First-principles data

| Compound | Symmetry | Case | Theory | Remark | Conduction band minimum below the vacuum level [eV] | experiment |
|---|---|---|---|---|---|---|
| orthorhombic Ta2O5 (0 1 0) | Pmmn, orthorhombic | 6.5 Å thick | r2SCAN | - | 3.50 | Ta2O5 (phase not stated): electron affinity 3.2 eV |
| InAlSbBi | R3m | (11-20) surface, 4.6 Å film | HSE06 | - | 3.50 | - |
| monoclinic HfTiO4 (0 1 0) | P2_1/m, monoclinic | 5.5 Å thick | SCAN | doubtful: the cell's symmetry or starting geometry may have kept it from a lower structure | 3.72 | - |
| monoclinic In3PAsSb (0 1 0) | Cm, monoclinic | 6.5 Å thick | PBEsol | - | 4.57 | - |
| ScAlN2 | I41/amd | (001) surface, 6.3 Å film | PBE | - | 2.18 | - |
| tetragonal SiS2 (1 1 0) | - | 7.8 Å thick | LDA | - | 4.62 | - |
| ilmenite-type ZnGeO3 (11-20) | R-3, rhombohedral | 5.0 Å thick | LDA | - | 5.41 | - |
| hexagonal SrIn2P2 (11-20) | P6_3/mmc, hexagonal | 4.1 Å thick | PBE | - | 2.70 | - |
| trigonal BeZn2S2Se (11-20) | P3m1, trigonal | 7.5 Å thick | PBEsol | - | 3.29 | - |
| rhombohedral Pb5Se4Te (11-20) | R-3m, rhombohedral | 8.7 Å thick | PBEsol | - | 3.82 | - |
| matlockite-type SrFCl (1 0 0) | - | 10.4 Å thick | vdW-DF2 | - | 1.27 | - |
| monoclinic GeSiO4 (0 0 1) | P2_1, monoclinic | 21.1 Å thick | HSE06@PBE | - | 4.69 | - |
| monoclinic HfVO4 (0 1 0) | Pc, monoclinic | 14.8 Å thick | PW91 | - | 4.50 | - |
| wurtzite HgTe (10-10) | - | 4.0 Å thick | PBEsol | - | 4.03 | HgTe (F-43m): electron affinity 5.5 eV |
| P | - | 2D sheet | PBEsol | - | 4.31 | - |
| β-Si3N4 | P63/m | (0001) surface, 4.4 Å film | HSE06 | - | 4.15 | Si3N4 (amorphous): electron affinity 2.1 eV |
| rhombohedral PbSnTe2 (11-20) | R-3m, rhombohedral | 4.5 Å thick | WC | - | 3.54 | - |
| marcasite-type FeP2 (0 1 0) | - | 11.2 Å thick | LAK | doubtful | 5.10 | - |
| ZrGeO4 | Cmmm | (010) surface, 13.4 Å film | PBEsol | - | 6.21 | - |
| tetragonal Pb2SSe (1 1 0) | P4/mmm, tetragonal | 6.0 Å thick | TPSS | - | 2.88 | - |
| monoclinic AlGa5As6 (0 1 0) | Cm, monoclinic | 12.2 Å thick | HSE06@PBE | - | 3.77 | - |
| In2Ga2Se3S | - | 2D sheet | PBEsol | doubtful | 4.46 | - |
| stishovite (SiO2) | P42/mnm | (100) surface, 8.5 Å film | PBEsol | - | 4.09 | SiO2 (phase not stated): electron affinity 0.9 eV |
| wurtzite MgTe (10-10) | P6_3mc, hexagonal | 8.0 Å thick | PW91 | - | 3.40 | - |